Within LDA on r2SCAN+rVV10 geometries, a short-circuited V(001)/BaTiO₃(001)/V(001) capacitor with a tetragonal P4mm film (17 cation planes thick, ending in BaO, bcc V strained to fit the film, abrupt single-domain model, polarity named as it started) (remark: not checked against measurements; the electrode is strained by up to 5.9%; the film lost most of its polarization as it relaxed; carriers spilled into the film in r2SCAN+rVV10, so barriers and fields reflect a pinned band edge, not the interface; rough, as the potential in the film isn't linear) is found to have an electric field in the film perpendicular to the interfaces (positive in the polarisation direction) of -0.1 MV/cm.
Within LDA on r2SCAN+rVV10 geometries, a shorted capacitor of tetragonal (P4mm) BaTiO3 (001) between TiC(001) electrodes (17 cation planes thick, ending in TiO2, rock-salt TiC strained to fit the film, abrupt single-domain model) (remark: not checked against measurements; the electrode is strained by up to 8.2%; carriers spilled into the film in r2SCAN+rVV10, so barriers and fields reflect a pinned band edge, not the interface) is found to have an electric field in the film perpendicular to the interfaces (positive in the polarisation direction) of -2.2 MV/cm.
a shorted capacitor of polar (Pca21) Hf0.5Zr0.5O2 (001) between Mo(110) electrodes (8 cation planes thick, ordered alloy, bcc Mo strained to fit the film, abrupt single-domain model, polarization counted from cubic fluorite, with 1/6 O added for each outermost cation at its top interface, polarized toward the top interface) was studied in LDA on r2SCAN+rVV10 geometries (remark: not checked against measurements), where its electric field in the film perpendicular to the interfaces (positive in the polarisation direction) equals -0.5 MV/cm.
a shorted MIM structure with nickel-terminated NiAl(001) plates and a (001)-oriented P4mm BaTiO₃ insulator (17 cation planes thick, ending in TiO2, CsCl-type NiAl strained to fit the film, abrupt single-domain model) was studied in RPBE on r2SCAN+rVV10 geometries (remark: not checked against measurements; carriers spilled into the film in r2SCAN+rVV10, so barriers and fields reflect a pinned band edge, not the interface), where its electric field in the film perpendicular to the interfaces (positive in the polarisation direction) equals -1.0 MV/cm.
a shorted FeCAP made of (111)-oriented Pca21 Hf₀.₅Zr₀.₅O₂ and Ru(0001) electrodes (6 cation planes thick, ordered alloy, hcp Ru strained to fit the film, abrupt single-domain model, polarization counted from cubic fluorite, with Ta in place of all the outermost cations and 1/2 O added for each outermost cation at its top interface, polarized away from the top interface) was studied in RPBE on r2SCAN+rVV10 geometries (remark: not checked against measurements), where its electric field in the film perpendicular to the interfaces (positive in the polarisation direction) equals 5.4 MV/cm.
Within r2SCAN+rVV10, a wurtzite AlN(0001) film sandwiched between Ti-terminated TiN(111) electrodes under short-circuit conditions (10 cation planes thick, rock-salt TiN strained to fit the film, abrupt single-domain model) (remark: not checked against measurements; sensitive to spin) is found to have an electric field in the film perpendicular to the interfaces (positive in the polarisation direction) of 1.8 MV/cm.
Within RPBE on r2SCAN+rVV10 geometries, a shorted capacitor of tetragonal (P4mm) PbTiO3 (001) between Pt(001) electrodes (17 cation planes thick, ending in TiO2, fcc Pt strained to fit the film, abrupt single-domain model, with Sn in place of all the outermost cations at its top interface, polarized away from the top interface) (remark: not checked against measurements) is found to have an electric field in the film perpendicular to the interfaces (positive in the polarisation direction) of -0.8 MV/cm.
Within TASK on r2SCAN+rVV10 geometries, a metal–ferroelectric–metal stack (P4mm BaTiO₃ (001) film, TiN (001) electrodes, short-circuited) (16 cation planes thick, ending in TiO2 below and BaO above, rock-salt TiN strained to fit the film, abrupt single-domain model, polarized toward the top interface) (remark: not checked against measurements; the electrode is strained by up to 6.1%; carriers spilled into the film in r2SCAN+rVV10, so barriers and fields reflect a pinned band edge, not the interface) is found to have an electric field in the film perpendicular to the interfaces (positive in the polarisation direction) of -0.7 MV/cm.
Within RPBE on r2SCAN+rVV10 geometries, a short-circuited Pt(001)/wurtzite AlN(0001)/Pt(001) capacitor (8 cation planes thick, fcc Pt strained to fit the film, abrupt single-domain model) (remark: not checked against measurements) is found to have an electric field in the film perpendicular to the interfaces (positive in the polarisation direction) of 0.9 MV/cm.
Within RPBE on r2SCAN+rVV10 geometries, a shorted capacitor of tetragonal (P4mm) PbZr0.5Ti0.5O3 (001) between Al(001) electrodes (17 cation planes thick, ending in PbO, ordered alloy, fcc Al strained to fit the film, abrupt single-domain model) (remark: not checked against measurements; an electrode reconstructed) is found to have an electric field in the film perpendicular to the interfaces (positive in the polarisation direction) of -2.1 MV/cm.
Within TASK on r2SCAN+rVV10 geometries, a short-circuited Pt(001)/BaTiO₃(001)/Pt(001) capacitor with a tetragonal P4mm film (9 cation planes thick, ending in BaO, fcc Pt strained to fit the film, abrupt single-domain model) (remark: not checked against measurements; the film is so thin that its interfaces distort its middle) is found to have an electric field in the film perpendicular to the interfaces (positive in the polarisation direction) of 1.8 MV/cm.
a short-circuited W(110)/wurtzite Al₀.₇₅Sc₀.₂₅N(0001)/W(110) capacitor (8 cation planes thick, ordered alloy with zigzag chains of the rarer cation, bcc W strained to fit the film, abrupt single-domain model) was studied in LDA on r2SCAN+rVV10 geometries (remark: not checked against measurements; the electrode is strained by up to 6.7%), where its electric field in the film perpendicular to the interfaces (positive in the polarisation direction) equals 4.6 MV/cm.
a shorted SrRuO₃(001)/PbTiO₃(001)/SrRuO₃(001) MFM stack (tetragonal P4mm ferroelectric, SrO electrode termination) (17 cation planes thick, ending in TiO2, cubic perovskite SrRuO3 strained to fit the film, abrupt single-domain model, with Hf in place of all the outermost cations at its top interface, polarized toward the top interface) was studied in LDA on r2SCAN+rVV10 geometries (remark: not checked against measurements; sensitive to spin; a band edge is near the Fermi level in r2SCAN+rVV10, so carriers may spill into the film), where its electric field in the film perpendicular to the interfaces (positive in the polarisation direction) equals -4.2 MV/cm.
a shorted SrIrO₃(001)/KNbO₃(001)/SrIrO₃(001) MFM stack (tetragonal P4mm ferroelectric, SrO electrode termination) (17 cation planes thick, ending in NbO2, cubic perovskite SrIrO3 strained to fit the film, abrupt single-domain model) was studied in LDA on r2SCAN+rVV10 geometries (remark: not checked against measurements; sensitive to the k-mesh; carriers spilled into the film in r2SCAN+rVV10, so barriers and fields reflect a pinned band edge, not the interface), where its electric field in the film perpendicular to the interfaces (positive in the polarisation direction) equals -1.4 MV/cm.
Within LDA on r2SCAN+rVV10 geometries, a short-circuited Pt(111)/wurtzite Al₀.₆₇Sc₀.₃₃N(0001)/Pt(111) capacitor (8 cation planes thick, ordered alloy with zigzag chains of the rarer cation, fcc Pt strained to fit the film, abrupt single-domain model, with 1/3 H added for each outermost cation at its top interface, polarized toward the top interface) (remark: not checked against measurements) is found to have an electric field in the film perpendicular to the interfaces (positive in the polarisation direction) of 1.3 MV/cm.
Within PBEsol on r2SCAN+rVV10 geometries, a shorted FeCAP made of (001)-oriented Pca21 Hf₀.₅Zr₀.₅O₂ and W(110) electrodes (8 cation planes thick, ordered alloy, bcc W strained to fit the film, abrupt single-domain model, polarization counted from cubic fluorite, with Ti in place of all the outermost cations at its top interface, polarized away from the top interface) (remark: not checked against measurements) is found to have an electric field in the film perpendicular to the interfaces (positive in the polarisation direction) of 0.7 MV/cm.